Computed values

TiBr4 adsorbed on a full inhibitor layer of aniline (bound by aniline → C6H6N* + ½ H2; 5.4 per nm²), less one molecule per cell, on bare Cu(111) slab (1.48 nm² supercell) was studied in r2SCAN+rVV10, where its shortest distance from the molecule's Br to an inhibitor's H equals 2.92 Å, its height of the precursor's Ti above the undisturbed layer's top heavy atom equals 3.5 Å and its net Bader charge of the adsorbed molecule equals -0.16 e.